## Pb2Fe2OS2F2 (I4/mmm), at 2 GPa
r2SCAN results
remark: doubtful: the run may have ended in a false, metastable or unconverged electronic or spin state
electronic DOS in a window of about ±0.2 eV centered on the Fermi energy: 0.227 states/eV per atom

## Hf2OSe (R3m)
optB88-vdW results
electronic DOS in a window of about ±0.2 eV centered on the Fermi energy: 0.403 states/eV per atom
Fermi velocity averaged over the Fermi surface: 4.662 10⁵ m/s